| crystal | space group | system | method | remark | result |
|---|---|---|---|---|---|
| NbMo<sub>3</sub>S<sub>2</sub>Se<sub>6</sub> | P3m1 | neutral missing S atom (V<sub>S</sub>) (site 1 of 2), supercell of 36 atoms | vdW-DF-cx | - | mean density of states in a window of roughly ±0.4 eV centred on E<sub>F</sub> 0.302 states/eV per atom |
| chalcopyrite MgSiP<sub>2</sub> | - | Zr on the Mg site (Zr<sub>Mg</sub>), site fraction 1/10 | r²SCAN+rVV10 | doubtful: it includes the strain energy of another functional's geometry | energy of substitution 1.4 eV |
| γ-CsPbI<sub>3</sub>(0 1 0) surface | Pnma | film thickness 9.5 Å | PBEsol | - | CBM depth below vacuum 3.0 eV |
| Y2PdGa2 | C2/m | - | AM05 | - | mean density of states in a window of roughly ±0.4 eV centred on E<sub>F</sub> 0.754 states/eV per atom |